First-principles data

the reaction HI* → H* + I* on Mo(110) precovered with 2.3 (Cp) per nm² (1.75 nm² cell) was studied in harmonic transition-state theory on r²SCAN+rVV10//rev-vdW-DF2 (remark: the same calculation in rev-vdW-DF2 missed its lab check on clean surfaces' barriers; any barrier to entering the layer is left out; the saddle is mainly another motion than the bond's breaking), where its log10 of the reactive uptake coefficient at 300 °C, excluding site blocking by the layer equals 0.0.